Q: What does r2SCAN+rVV10 give for WSe$_2$ (0001) with a PdTe$_2$ (0001) overlayer (remark: this method failed a lab check: work of separation)?
A: The interfacial work of separation is 0.311 J/m^2.